Computed values

crystal & symmetry & theory & crystal density [g/cm^3] & ΔE vs. competing phases [meV per atom] & cohesion energy [eV per atom] & D(E_F) [per eV per atom] & experimental value \\
\hline
β-tin Si & I4₁/amd & PBE & 3.04 & 290 & 4.27 & 0.36 & Si (Fd-3m): cohesive energy = 4.63 eV per atom (0 K); Si (diamond, Fd-3m): density = 2.34 g/cm³ (theoretical (fully dense)) \\
Zr₅Pt₃C & P6₃/mcm & r2SCAN & 10.93 & 55 & 6.91 & 0.85 & - \\